Simulation summary

VCa3CAs2 (space group No. 187), substitutional Lu on the vanadium site (Lu_V), substituted fraction x = 1/4 by GGA-PBEsol => electronic DOS in a window of about ±0.4 eV centered on the Fermi energy 0.618 states/eV per atom, spin polarization ratio near the Fermi energy 21.10 %, net μ_spin per cell 6.216 Bohr magnetons, maximum site-projected spin moment 1.620 Bohr magnetons
Sn2GeSi5 (space group R3m), Ga substituting for Si (next to 4 Sn), 5% Ga by GGA-PBEsol => electronic DOS in a window of about ±0.4 eV centered on the Fermi energy 0.106 states/eV per atom
AlTa3C2 MAX phase by GGA-PBE => electronic DOS in a window of about ±0.4 eV centered on the Fermi energy 0.204 states/eV per atom
MnFeNi (space group P3m1), neutral Mn-on-Fe antisite, 27-atom cell by GGA-PBEsol => electronic DOS in a window of about ±0.4 eV centered on the Fermi energy 1.368 states/eV per atom, spin polarization ratio near the Fermi energy 0.01 %, maximum site-projected spin moment 0.217 Bohr magnetons